amorphous oxide with a metal composition of In:Ga:Zn = 4:1:1, O atom (bonded to 3 In and 1 Ga; 2.57 Å from the defect) at interstitial H (charge -1; as H on metal; nearest metals In at 1.9 Å, In at 2.0 Å, In at 2.7 Å, In at 2.9 Å and In at 3.5 Å)
functional: LAK on r2SCAN geometries
remark: such values missed their lab check; a learned potential made the glass; usually not the lowest form at this charge
C_Q(¹⁷O): -2.49 MHz

TiAl3 [I4/mmm], interstitial He (He_i), at 1 bar He, assuming no compound formation
functional: PBEsol on rescaled r2SCAN geometries
remark: not checked against measurements
base-10 logarithm of the solid solubility of helium at 100 °C in atoms per matrix atom: -50.4
base-10 logarithm of the solid solubility of helium at 400 °C in atoms per matrix atom: -30.9
base-10 logarithm of the solid solubility of helium at 800 °C in atoms per matrix atom: -21.8

free-standing (101) slab of monoclinic (P21/c) Hf0.5Zr0.5O2 with 8 cation layers, alternating planes of hafnium and zirconium, uptake of 2 H2O per 41 Å² cell on each face
functional: r2SCAN on r2SCAN+rVV10 geometries
remark: not checked against measurements; sensitive to the arrangement of H
absolute electrostatic potential energy difference between the vacuum regions on either side of the slab: 0.01 eV

hexagonal La2O3 [P-3m1], Ni-on-La substitution (Ni_La), charge -1, spin 1, about C3v symmetry, nucleus: La with 7 O at 2.37 to 2.86 Å, 3.94 Å from the atom with the most spin, mean of 6 alike
functional: PBEsol on HSE06 geometries
net unpaired spin inside the atomic Voronoi polyhedron: 0.003 electrons